{"formula": "SnGeO2", "sg": "Pmn21", "xc": "rVV10", "lowest optical phonon at the zone centre (negative if imaginary) [cm⁻¹]": 30.79}
{"formula": "ordered Si0.5Ge0.5", "sg": "P-3m1", "case": "+1.2% equibiaxial strain in (0001)", "xc": "PET-OMat-S (machine-learned potential)", "lowest optical phonon at the zone centre (negative if imaginary) [cm⁻¹]": 57.46}
{"formula": "AuS5SbSn2", "sg": "P3m1", "xc": "PET-OMAD-S (machine-learned potential)", "lowest optical phonon at the zone centre (negative if imaginary) [cm⁻¹]": 18.28}
{"formula": "Bi3Br2Ca6Cl", "sg": "P31m", "xc": "PET-OMAD-S (machine-learned potential)", "lowest optical phonon at the zone centre (negative if imaginary) [cm⁻¹]": 35.29}
{"formula": "CsCu3O2 (cesium copper oxide)", "sg": "P-3m1", "xc": "PBE+U", "lowest optical phonon at the zone centre (negative if imaginary) [cm⁻¹]": 32.13}
{"formula": "AsCdClZn", "sg": "R3m", "xc": "PET-OMAD-S (machine-learned potential)", "lowest optical phonon at the zone centre (negative if imaginary) [cm⁻¹]": 27.83}
{"formula": "NiAl2", "sg": "P-3m1", "case": "-2.4% uniaxial strain along [0001], other dimensions held", "xc": "rev-vdW-DF2", "lowest optical phonon at the zone centre (negative if imaginary) [cm⁻¹]": 180.1}
{"formula": "ordered Mg0.25Hg0.75Se", "sg": "Pm", "xc": "PBEsol", "lowest optical phonon at the zone centre (negative if imaginary) [cm⁻¹]": 19.49}
{"formula": "ScCuTe2", "sg": "P3m1", "xc": "SevenNet-l3i5 (machine-learned potential)", "lowest optical phonon at the zone centre (negative if imaginary) [cm⁻¹]": 60.28}
{"formula": "WMoIrPt", "sg": "Pmm2", "xc": "SevenNet-0 (machine-learned potential)", "lowest optical phonon at the zone centre (negative if imaginary) [cm⁻¹]": 56.22}
{"formula": "Fe7Ni intermetallic", "sg": "Cmmm", "xc": "PET-OMat-S (machine-learned potential)", "lowest optical phonon at the zone centre (negative if imaginary) [cm⁻¹]": 36.88}
{"formula": "1T-Se2Ti", "case": "-0.8% equibiaxial strain in (0001)", "xc": "LDA", "lowest optical phonon at the zone centre (negative if imaginary) [cm⁻¹]": 144.3}
{"formula": "C2SiTa", "sg": "P6_3mc", "xc": "PET-OMat-S (machine-learned potential)", "lowest optical phonon at the zone centre (negative if imaginary) [cm⁻¹]": 50.26}
{"formula": "tetragonal BaC2", "sg": "I4/mmm", "xc": "PBE", "lowest optical phonon at the zone centre (negative if imaginary) [cm⁻¹]": 148.5, "mean electronic relative permittivity": 3.474}
{"formula": "α-AlH3", "xc": "LDA", "lowest optical phonon at the zone centre (negative if imaginary) [cm⁻¹]": 272.2}
{"formula": "Mg2CdZnSe4 (magnesium cadmium zinc selenide)", "sg": "Pm", "case": "+2% uniaxial deformation along [100]", "xc": "PBE", "lowest optical phonon at the zone centre (negative if imaginary) [cm⁻¹]": 43.09}
{"formula": "Ta2O5 (tantalum oxide)", "sg": "Cmmm", "xc": "LDA", "lowest optical phonon at the zone centre (negative if imaginary) [cm⁻¹]": 18.50}
{"formula": "ordered In0.5Al0.5N", "sg": "P3m1", "case": "+0.5% equibiaxial strain in (0001)", "xc": "r²SCAN+D3(BJ)", "lowest optical phonon at the zone centre (negative if imaginary) [cm⁻¹]": 151.7, "mean electronic relative permittivity": 5.580, "long-wavelength refractive index (mean over directions)": 2.362}
{"formula": "MoNiSi (molybdenum nickel silicide)", "sg": "F-43m", "xc": "PET-OMat-S (machine-learned potential)", "lowest optical phonon at the zone centre (negative if imaginary) [cm⁻¹]": 222.4}
{"formula": "HfOs intermetallic", "sg": "Pm-3m", "case": "-2% equibiaxial strain in (111)", "xc": "PBE", "lowest optical phonon at the zone centre (negative if imaginary) [cm⁻¹]": 146.7}
{"formula": "KNa2AuO2 (potassium sodium gold oxide)", "sg": "I4mm", "xc": "MACE-MPA-0 (machine-learned potential)", "lowest optical phonon at the zone centre (negative if imaginary) [cm⁻¹]": 93.44}
{"formula": "Sb2Te3", "sg": "R-3m", "xc": "MACE-MPA-0+D3(BJ) (machine-learned potential)", "lowest optical phonon at the zone centre (negative if imaginary) [cm⁻¹]": 55.86}
{"formula": "GeO8Zr3", "sg": "P-43m", "xc": "LAK", "lowest optical phonon at the zone centre (negative if imaginary) [cm⁻¹]": 143.6}
{"formula": "ordered Mg0.5Zn0.5Se", "sg": "P3m1", "xc": "MACE-MPA-0+D3(BJ) (machine-learned potential)", "lowest optical phonon at the zone centre (negative if imaginary) [cm⁻¹]": 47.39}